First-principles data

Formula; Symmetry; Case; Theory; Reciprocal of the direction-averaged inverse hole effective mass [m₀]
tetragonal HfGeO4; No. 113; biaxially strained by -1.2% in the (001) plane; PW91; 1.915
monoclinic GaAlS3; No. 9; -; r2SCAN; 1.422